[r2SCAN+rVV10] H-terminated Si(110) (apart from the reaction site), band of the Ge-H stretch of GeH bonded to Ge and two Si (one mode per cell) at the reacting site after the step AsH3(g) → AsH2* + H* (at two bonded surface atoms (bare Ge and bare Ge)), in-plane cell area of 1.3 nm² (remark: not checked against measurements; the product may have lower forms): surface-normal component of the infrared intensity per cell = 11 km/mol